compound, symmetry, case, method, total aluminum spin population [electrons], total nickel spin population [electrons], total oxygen spin population [electrons]
α-aluminum(III) oxide, "R-3c, rhombohedral", "nickel at an interstitial site, charge +3, spin 1/2, about Ci symmetry", HSE06, 0.00, 0.81, 0.19